First-principles data

When Mo4Ni3 (P6/mmm, no. 191) is calculated with vdW-DF3-opt1, the density of electronic states g(E) within roughly 0.2 eV on either side of the Fermi level is 1.128 states/eV per atom.

When TiTaNb2 (Pmmm, no. 47) (lattice fixed to that of TiTaW2) is calculated with DFT-HSE06, the density of electronic states g(E) within roughly 0.2 eV on either side of the Fermi level is 1.210 states/eV per atom and the mean carrier speed at the Fermi energy is 5.084 10⁵ m/s.